1. BaCu₂O₂ (I4₁/amd, #141), Cl_O center, at the chemical potential limit most favorable to the defect: r2SCAN with HSE06 band edges defect formation enthalpy with the Fermi energy at midgap 2.71 eV
2. Sr2AlGeP (P21/m), Ge vacancy, in the growth that favours it most: r2SCAN+rVV10 with HSE06 band edges (remark: further charges may be stable) defect formation enthalpy with the Fermi energy at midgap 2.15 eV